HSE06 on r²SCAN geometries run on a-InGaZnO₄ (cooling rate 3 K/ps), O atom (bonded to 3 Ga; 3.68 Å from the defect) at interstitial H (charge +1; as a hydroxyl; nearest metals In at 2.5 Å, In at 2.7 Å, In at 2.7 Å, Zn at 2.7 Å and Ga at 2.7 Å) (remark: such values missed their lab check; a learned potential made the glass) finished: electric quadrupole coupling constant C_Q of the O-17 nucleus = 6.57 MHz
ωB97M-V/C-PCM//B3LYP-D4 run on the aqueous cleavage of the Si-H bond of SiHF2-H by water, 3 further explicit waters, in pure water, an alternative to the lowest path found, associative path (remark: this method missed its lab check; rough, as a constrained structure stands in for a saddle) finished: free energy of activation ΔG_act (25 °C, max. rise from reactants or any prior minimum) = 76.1 kJ/mol
PBE0-D3(BJ)//ωB97X-D3(BJ) run on reaction GeClI(g) + e⁻ → GeI⁻(g) + Cl(g) (remark: not checked against measurements) finished: 0 K thermochemical threshold energy = 2.42 eV
r²SCAN ΔSCF run on diamond cubic Si (Fd-3m), As on Si's site next to Zn on Si's site, charge -1, atom: Si with 1 Zn at 2.34 Å and 3 Si at 2.34 Å, 2.3 Å from the defect (remark: such values missed their lab check; one k-point can split like atoms by about 0.3 eV; the frozen core may make Si's shifts 10 to 20% too large) finished: Si 2p core-level binding energy shift from the defect-free crystal = -1.01 eV, Si 2p initial-state CLS vs. defect-free bulk = -1.00 eV, final-state relaxation contribution to the Si 2p BE shift from the perfect-lattice value = -0.01 eV
detailed balance with unit sticking on optB88-vdW//rev-vdW-DF2 run on Al(Me-amd)(C₂H₅)₂ on IrAl(110) terminated by both Al and Ir, Me-amd: N,N'-dimethylacetamidinate (remark: the same calculation in rev-vdW-DF2 missed its lab check on binding energies) finished: log10(k_des/s⁻¹) at 200 °C = 0.0, log10(k_des/s⁻¹) at 300 °C = 3.8, log10(k_des/s⁻¹) at 400 °C = 6.5
LAK on r²SCAN geometries run on amorphous Ga-Zn mixed oxide with a molar Ga-to-Zn ratio of 1:5, Zn atom (neighbours O at 1.94, 1.95 and 2.02 Å; nearest metal Zn at 2.76 Å; 1.75 Å from the defect) at an O vacancy (charge +1; the missing O was bonded to 4 Zn; nearest metals Zn at 1.8 Å, Zn at 1.9 Å, Zn at 2.4 Å, Zn at 3.0 Å and Zn at 3.1 Å) (remark: not checked against measurements; a learned potential made the glass; the isotropic part lacks core polarization; this form is never the stable one in HSE06) finished: A_iso(⁶⁷Zn) = 213 MHz, smallest-magnitude principal component of the zinc-67 hyperfine interaction = 202 MHz, ⁶⁷Zn hyperfine principal value (intermediate in magnitude) = 203 MHz, largest-magnitude ⁶⁷Zn A-tensor principal component = 235 MHz
harmonic transition-state theory on rev-vdW-DF2 run on CH₂CNCH₂* dissociation to CH₂NCCH* + H* on the NiSi(111) surface exposing both Ni and Si (remark: this method missed its lab check on barriers; the surface itself rearranges) finished: lg(k_fwd/s⁻¹) at 200 °C = 4.7, lg(k_fwd/s⁻¹) at 300 °C = 6.2, lg(k_fwd/s⁻¹) at 400 °C = 7.2
DD-PBE0 on HSE06 geometries run on m-HfO₂, interstitial Au (Auᵢ), charge +2, spin 1/2, about Ci symmetry, nucleus: Au with 4 O at 2.09 to 2.10 Å and 2 Hf at 2.61 Å, part of the defect and with the most spin (remark: transition-metal guests' couplings missed their lab check; this charge is never the stable one; the orbital term is left out, and may be large) finished: ¹⁹⁷Au isotropic hyperfine coupling constant = -229 MHz, ¹⁹⁷Au anisotropic hyperfine coupling b (A∥ = a + 2b) = -21.8 MHz
DFT-r2SCAN run on V_O filled by one H in amorphous In-Ga-O, In:Ga = 2:1, charge 0, with H bonded to Ga at 1.61 Å, In at 2.07 Å, and 2.46 Å from the nearest O (remark: a learned potential made the glass) finished: H Bader charge = -0.41 e
transition-state theory on rev-vdW-DF2//r²SCAN+rVV10 run on bare W(110), reaction MoCl5 → MoCl5* (between the inhibitors) at a full inhibitor layer of iodoethane (bound by EtI → C2H4* + I* + ½ H2; 2.7 per nm²), 1.48 nm² cell, gas at 10 Pa (remark: not checked against measurements; from a constrained structure, not a true saddle; the inhibitors move aside, over an unknown barrier; the top may be a constrained point on the way into the layer; with estimated vibrations) finished: common logarithm of the rate coefficient for the reverse process (per second) at 400 °C = 5.7
B2GP-PLYP-D3(BJ)//ωB97X-D3(BJ) run on gas-phase ion-pair formation e⁻ + Ti(CH2SiMe3)Cl3 → TiCl3⁻ + CH2SiMe3⁺ (rearranged) + e⁻ (remark: not checked against measurements) finished: 0 K thermochemical threshold energy = 7.04 eV
B2GP-PLYP-D3(BJ)//ωB97X-D3(BJ) run on gas-phase dissociative electron attachment e⁻ + Mo(NMe2)3 → Mo(NMe2)2⁻ + NMe2 (remark: not checked against measurements; spin-contaminated) finished: 0 K thermochemical threshold energy = 2.84 eV
DFT-HSE06 run on oxygen vacancy near the a-Al₂O₃/a-InGa₃Zn₂O₈ interface, 0.4 Å into the amorphous Al2O3 from interface 2 (remark: one site in one model; shallow levels aren't counted; includes a wider rearrangement of the stack; a lower structure may be missing) finished: stable charge state q for any EF in the a-InGa₃Zn₂O₈ gap = 2 e
DFT-HSE06 run on w-AlN, Sb on the N site (Sb_N), in its lowest form at each charge (remark: it may have changed its form; not checked against measurements) finished: formation enthalpy change of the defect in charge state +2 with -2% equibiaxial strain in the (001) plane, Fermi energy at the valence-band edge = 451 meV
r²SCAN+rVV10 run on (Al, F)-codoped Pbcn HfO₂ with 12.5% of the cations replaced by Al and 6.25% of the anions by F, stress-free, one quasi-random Hf28Al4O60F4 cell finished: effective number of nearest neighbors of Al = 5.6, mean interatomic distance from Al to its bonded neighbors = 1.906 Å, effective number of nearest neighbors of Hf = 5.7, mean interatomic distance from Hf to its bonded neighbors = 2.073 Å, effective number of nearest neighbors of O = 2.9, mean interatomic distance from O to its bonded neighbors = 2.046 Å
B2GP-PLYP-D3(BJ)//ωB97X-D3(BJ) run on gas-phase EI fragmentation CF₃CF=CHF + e⁻ → [CHFCFCF₂]⁺ + F + 2e⁻, parent molecule: (Z)-1,2,3,3,3-pentafluoropropene (remark: this method's mean absolute error is over its lab check's limit) finished: 0 K thermochemical threshold energy = 12.86 eV
ωB97M-V//ωB97X-D3(BJ) run on gas-phase dissociative electron attachment e⁻ + Mo(NtBu)2Cl2 → Mo(NtBu)Cl2⁻ + NtBu (remark: not checked against measurements; far from the other functionals; a ground state's spin is unsure) finished: 0 K thermochemical threshold energy = 2.59 eV
LAK on r²SCAN geometries run on amorphous In-Ga mixed oxide with a molar In-to-Ga ratio of 3:1, In atom (neighbours O at 2.15, 2.16, 2.18, 2.22, 2.22 and 2.27 Å; nearest metal In at 3.25 Å; 2.56 Å from the defect) at interstitial H (charge +1; as a hydroxyl; nearest metals In at 2.5 Å, In at 2.6 Å, In at 2.8 Å, In at 2.9 Å and In at 2.9 Å) (remark: such values missed their lab check, which had only other elements; a learned potential made the glass) finished: ¹¹⁵In quadrupolar coupling constant C_Q = 150 MHz, electric field gradient asymmetry parameter = 0.38
DD-r²SCAN run on monoclinic ZrO₂ (P2₁/c, no. 14), Li on the Zr site (Li_Zr), in its lowest form at each charge (remark: not checked against measurements) finished: relaxation volume (charge state -3, electron reservoir at the VBM) = 6.9 Å³, relaxation volume in charge state -3 with the Fermi level at the conduction band minimum = 5.9 Å³, biaxial strain coefficient of the formation energy ((001) plane, tensile strain positive) in charge state -3, Fermi energy at the valence-band maximum = -156 meV/%, strain derivative of the defect formation energy under uniaxial tension along [100], charge state -3, Fermi level at the VBM = -148 meV/%
r²SCAN+rVV10 run on Hf(NMe2)4 adsorbed on bare RuO2(110), coverage 0.85 per nm², intact (remark: partly dissociated, with a bond stretched by over 18%; the slab's magnetism is unchecked; the slab's magnetism is probably much exaggerated; at best metastable, as a reacted form is lower in r2SCAN+rVV10) finished: adsorbate charge state from Bader charge analysis (net charge, electron gain negative) = 1.17 e, work function change upon adsorption = -1.74 eV, adsorbate spin magnetic moment from Hirshfeld partitioning (absolute value) = 0.94 μ_B
r²SCAN+rVV10 run on ZnEt2 on the adsorbate-free Ta(110) surface, coverage 0.81 per nm², intact (remark: this method missed its lab check; at best metastable, as a reacted form is lower in r2SCAN+rVV10) finished: adsorption energy E_ads (negative = exothermic) = -2.03 eV
transition-state theory on rev-vdW-DF2//r²SCAN+rVV10 run on clean (100) surface of TiN, (1-ethyl-1,4-cyclohexadiene)(ethylbenzene)ruthenium adsorbed on a full inhibitor layer of ethanol (bound by EtOH → C2H5O* + ½ H2; 6.7 per nm²), 1.78 nm² cell, gas at 10 Pa (remark: not checked against measurements; its electronic state is in doubt; with estimated vibrations) finished: log₁₀ of the equilibrium fractional surface coverage of the undissociated molecule at 250 °C, reactions excluded = -10.9
DFT (LDA) run on polar Pca2₁ Hf₀.₅Zr₀.₅O₂ with cation-site fractions of 3.12% Sc and 3.12% Ta, stress-free, one quasi-random Hf15Zr15ScTaO64 cell, uniform polarization reversal with the polar and spacer layers swapping roles (remark: the same calculation in r2SCAN+rVV10 missed its lab check; another path to the same state is lower; real films switch at far lower fields) finished: Ec (intrinsic, max. path slope, forward) = 20.1 MV/cm, homogeneous-switching coercive field from the path's steepest slope, backward = 20.4 MV/cm
harmonic transition-state theory on rev-vdW-DF2 run on the reaction CH2* → CH* + H* on Si-terminated ZrSi2(021) (axes c < a < b) (remark: this method missed its lab check on barriers) finished: lg(k_fwd/s⁻¹) at 200 °C = 6.0, lg(k_fwd/s⁻¹) at 300 °C = 7.2, lg(k_fwd/s⁻¹) at 400 °C = 8.0, log10 of the reverse rate constant in s⁻¹ at 300 °C, per site at unit coverages = 3.3